First-principles data

With r2SCAN meta-GGA, we obtain for cleavage fracture along a (10-10) sheet of O_i defects in GaN (P6_3mc) (WZ structure, 1 O per 4 primitive 2D cells (1.51 per nm²), cell charge q = 0, cut where the layer spacing is 1.84 Å, Ga and N outermost on each face, O on the cleaved face after relaxation) a Bader charge of O of -0.74 e, a shortest O-N distance of 1.524 Å and a height of O above the outermost host atom of 1.20 Å.

With r2SCAN on r2SCAN+rVV10 geometries, we obtain for an O atom (in C2H3O2; bonded to C; accepting an H bond from O) of reacted acetic acid (split into C2H3O2 (on Hf) and H (on O)) on clean amorphous HfO2 surface (θ = 0.84 nm⁻²) (remark: one small patch, and a learned potential made the glass; other products may be lower) a Bader charge of O (ground state) of -1.21 e, a Bader charge of O (with the core hole, counting its charge) of -0.68 e and an adsorbate's gain of Bader electrons with the core hole (which overstates the charge transfer) of 0.18.

With r2SCAN meta-GGA, we obtain for one additional O atom incorporated in an amorphous Ti42C17N41 matrix (in one cell, at the most stable site, with nearby atoms Ti 1.75, Ti 1.94, N 2.55 Å away) (remark: a learned potential made the glass) a Bader charge of O of -1.08 e, a rough partial volume of O of 4.6 Å³ and a largest displacement of a host atom (one of N) of 0.91 Å.

Calculations on an O atom (in C5O5W; bonded to C) of the adsorbed product of the step W(CO)6 → W(CO)5* + CO* on bare TiN(100) (coverage 0.86 per nm²) with r2SCAN on r2SCAN+rVV10 geometries (remark: the program warned about the relaxation's electronic state; the product may have lower forms; a charge-transfer final state, so the main line may lie higher) yield a Bader charge of O (with the core hole, counting its charge) of -0.73 e and an adsorbate's gain of Bader electrons with the core hole (which overstates the charge transfer) of 0.75.

With r2SCAN on r2SCAN+rVV10 geometries, we obtain for an O atom (in C4H10InO3; bonded to O and In; accepting an H bond from O) of the adsorbed product of the step O-InEt2* + O3 → O-InEt(OOOEt)* (earlier: InEt3 binds at O-H and loses Et as C2H6) on α-cristobalite SiO2(101) with 4.9 single silanols per nm² (coverage 0.61 per nm²) (remark: the product may have lower forms) a Bader charge of O (ground state) of -0.62 e, a Bader charge of O (with the core hole, counting its charge) of -0.34 e and an adsorbate's gain of Bader electrons with the core hole (which overstates the charge transfer) of 0.14.

Calculations on Si on the Hf site neighboring substitutional N on the O site in HfSiO4 (I4_1/amd) (charge -1, atom: O with 2 Si at 1.64 to 1.74 Å and 1 Hf at 2.17 Å, 1.7 Å from the defect) with r2SCAN meta-GGA yield a Bader charge of O (ground state) of -1.59 e and a change in the Bader charge of O (from the perfect crystal) of -0.11 e.

With r2SCAN meta-GGA, we obtain for TiO2 (I41/amd) (anatase structure) a Bader charge of O (on the site beside 3 Ti) of -1.18 e and a Bader charge of Ti (on the site beside 6 O) of 2.37 e.

With r2SCAN on r2SCAN+rVV10 geometries, we obtain for an O atom (in CO; bonded to C) of the adsorbed product of the step CoCp(CO)2 → Co(C5H5)(CO)* + CO* on bare Cu(110) (coverage 0.93 per nm²) (remark: the product may have lower forms) a Bader charge of O (ground state) of -1.13 e, a Bader charge of O (with the core hole, counting its charge) of -0.73 e and an adsorbate's gain of Bader electrons with the core hole (which overstates the charge transfer) of 1.05.

With r2SCAN on r2SCAN+rVV10 geometries, we obtain for a surface O atom (bonded to 3 La, and to Zr of the adsorbate; 0.3 Å below the adsorbate-free surface's top heavy atom) beside the adsorbed product of the step O-Zr(NEtMe)3* + H2O → O-Zr(NEtMe)2(OH)* + HNEtMe (earlier: Zr(NEtMe)4 binds at O-H and loses NEtMe as HNEtMe) on hydroxylated hexagonal La2O3(0001), with 10.0 OH per nm² (coverage 0.83 per nm²) (remark: one of several forms of this termination; the surface is metastable, as it has a lower form; the product may have lower forms) a Bader charge of O (ground state) of -1.28 e.

Calculations on an O atom (bonded to 3 Rh of the surface) of the adsorbed product of the step OMe* → O* + CH3* (earlier: OMe is adsorbed alone) on bare Rh(111) (coverage 1.01 per nm²) with r2SCAN on r2SCAN+rVV10 geometries (remark: the product may have lower forms) yield a Bader charge of O (ground state) of -0.76 e, a Bader charge of O (with the core hole, counting its charge) of -0.62 e and an adsorbate's gain of Bader electrons with the core hole (which overstates the charge transfer) of 0.88.

Calculations on an O atom (bonded to C and Ti) of intact adsorbed Ti(OiPr)4 on pristine Ru(0001) (θ = 0.63 nm⁻²) with r2SCAN on r2SCAN+rVV10 geometries (remark: a charge-transfer final state, so the main line may lie higher) yield a Bader charge of O (with the core hole, counting its charge) of -0.71 e and an adsorbate's gain of Bader electrons with the core hole (which overstates the charge transfer) of 0.71.

Calculations on an O atom (in ClMoO2; bonded to Mo, and to Ta of the surface; one of 2 alike) of the adsorbed product of the step MoO2Cl2 → MoO2Cl* + Cl* on distorted, bare (100) slab of cubic TaN (θ = 0.65 nm⁻²) with r2SCAN on r2SCAN+rVV10 geometries (remark: the thin slab distorts; the surface is metastable, as it has a lower form; the program warned about the relaxation's electronic state; the product may have lower forms) yield a Bader charge of O (ground state) of -1.08 e, a Bader charge of O (with the core hole, counting its charge) of -0.72 e, an adsorbate's gain of Bader electrons with the core hole (which overstates the charge transfer) of 0.79 and a range of the initial-state O 1s shifts over the like atoms (highest less lowest) of 0.23 eV.